Simulation summary

When the reaction MoHCp2* → MoH(Cp)* + (Cp)* on Mo/Si-terminated tetragonal MoSi2(110) is calculated with rev-vdW-DF2, the length of the breaking Mo-C bond in the transition state is 2.96 Å, the imaginary frequency of the transition state (magnitude, rigid slab) is 118 cm-1, the net atomic Bader charges summed over the adsorbate in the transition state is -0.46 e and the zero-point energy contribution to the forward activation barrier is -0.01 eV.
When the reaction MoH2Cp2* → MoH2(Cp)* + (Cp)* on Mo(321) precovered with 6.6 CO per nm² (1.67 nm² cell) is calculated with rev-vdW-DF2 (remark: the barrier may be too high, as the path starts above the reactants' lowest state), the length of the breaking Mo-C bond in the transition state is 2.73 Å, the imaginary frequency of the transition state (magnitude, rigid slab) is 72 cm-1, the net atomic Bader charges summed over the adsorbate in the transition state is -1.16 e and the zero-point energy contribution to the forward activation barrier is 0.00 eV.